Calculated properties

VMo2TaC4 (space group #160) (biaxially strained by -1.5% in the (10-10) plane) was studied in PET-OMAD-S (machine-learned potential), where its E(ε) − E(0) equals 7.522 meV per atom and its mean biaxial stress (tension positive) equals -8.111 GPa.
ordered Ta0.5Nb0.5N (space group #174) was studied in PET-OMAD-S (machine-learned potential), where its V/N equals 11.3 A^3/atom.
A free-standing 2D crystal of W2ReS6 was studied in GGA-PBEsol, where its density of states N(E) averaged over approximately EF ± 0.2 eV equals 0.500 states/eV per atom.
Within GGA-PBEsol, KBrF4 (space group #140) is found to have a lowest zone-center optical phonon frequency (negative if imaginary) of 63.90 cm⁻¹.